DFT results

reaction Ru(chd)(CO)3* → Ru(CO)3* + chd* on Ru(10-15) precovered with 11.8 H per nm², 1.69 nm² cell, chd: 1,3-cyclohexadiene by harmonic transition-state theory on rev-vdW-DF2 (remark: this method missed its lab check on clean surfaces' barriers; DFT didn't follow the whole path; may be too fast, as any rise to the separated fragments isn't counted) -> log10(sr) at 300 °C, with sr the reactive sticking coefficient without blocking by the layer 0.0
(CH3)3CNH2(ads) → (CH3)3CNH(ads) + H(ads) on Mo(110) at a Br precoverage of 5.3 nm⁻², supercell area of 1.12 nm² by harmonic transition-state theory on r²SCAN+rVV10//rev-vdW-DF2 (remark: the same calculation in rev-vdW-DF2 missed its lab check on clean surfaces' barriers; the layer rearranges into a higher form than its reference, and a lower one may exist; any barrier to entering the layer is left out; may be too fast, as any rise to the separated fragments isn't counted) -> log10(sr) at 300 °C, with sr the reactive sticking coefficient without blocking by the layer -3.6
decomposition of adsorbed (CH3)2NNH2 to adsorbed N(CH3)2 and adsorbed NH2 on Ir(111) with 7.8 preadsorbed Cl atoms per nm², supercell area of 1.03 nm² by harmonic transition-state theory on rev-vdW-DF2 (remark: this method missed its lab check on clean surfaces' barriers; the barrier may be too high, as the path starts above the reactants' lowest state; the saddle has no imaginary mode on a rigid slab; the layer rearranges into a higher form than its reference, and a lower one may exist; the search may have missed a lower arrangement of the layer; any barrier to entering the layer is left out; may be too fast, as any rise to the separated fragments isn't counted) -> log10(sr) at 300 °C, with sr the reactive sticking coefficient without blocking by the layer -7.6
elementary step CH3CH(CH3)OH* ⟶ CH3C(CH3)OH* + H* on a Rh(111) surface precovered with hexafluoroacetylacetonate at 1.3 nm⁻², 1.57 nm² cell, hfac: hexafluoroacetylacetonate by harmonic transition-state theory on optB88-vdW//rev-vdW-DF2 (remark: the same calculation in rev-vdW-DF2 missed its lab check on clean surfaces' barriers; any barrier to entering the layer is left out; may be too fast, as any rise to the separated fragments isn't counted) -> log10(sr) at 300 °C, with sr the reactive sticking coefficient without blocking by the layer -0.3